Computed values

formula & space group & system & method & result \\
\hline
hexagonal MnNiGe & - & - & DFT-r2SCAN & magnetic moment 0.0 Bohr magnetons per atom \\
ScTi3O6 & P1 & - & r2SCAN+U & maximum local magnetic moment 0.66 μB; magnetization 0.00 T; energy of the lowest non-ferromagnetic order relative to the ferromagnetic state -4 meV per magnetic atom \\
CrGe2 & P4/mmm & double counting: fixed, bands: pbesol, kelvin: 600 & PBEsol+DMFT at 600 K with a fixed double counting & smaller of the magnetic-ion shares of the valence and conduction band edge states in DMFT, taken as 0 when no gap exists or a wide band sets it 0.00 % \\
TaMnFe3Ge & P6_3mc, #186 & - & r2SCAN+rVV10 & maximum local magnetic moment 3.49 μB; magnetization 1.32 T; magnitude of the spin polarisation P at the Fermi energy 3 %; energy of the lowest non-ferromagnetic order relative to the ferromagnetic state 66 meV per magnetic atom \\
Ti3CdC2 & P-3m1, #164 & - & DFT-r2SCAN & average volume per atom 13 Å³/atom \\
ScTi4N5 & C2/m, #12 & - & DFT-r2SCAN & mass density 5.11 g/cm3; E_coh per atom 6.59 eV/atom; DOS at EF 0.314 per eV per atom \\
Sr2MoO5 & P4mm & - & DFT-r2SCAN & ΔEf -2.7 eV/atom \\
Sc2PtAl & P4/mmm, #123 & (110) face & DFT-r2SCAN & work function 4.0 eV \\
Sc2WMn6 & I4_1/amd, #141 & double counting: fixed, bands: r2scan, kelvin: 600 & r2SCAN+DMFT at 600 K with a fixed double counting & smaller of the magnetic-ion shares of the valence and conduction band edge states in DMFT, taken as 0 when no gap exists or a wide band sets it 0.00 % \\
ZrMo2O5 & P-1 & - & DFT-r2SCAN & magnetic moment 0.0 Bohr magnetons per atom \\
CoPd11Si6 & Amm2, #38 & - & DFT-r2SCAN & average volume per atom 14 Å³/atom \\
AgZn5C3 & P-3, #147 & - & DFT-r2SCAN & mass density 6.62 g/cm3; decomposition energy ΔEd (compound minus competing phases) 72 meV per atom; E_coh per atom 3.62 eV/atom; DOS at EF 0.15 per eV per atom \\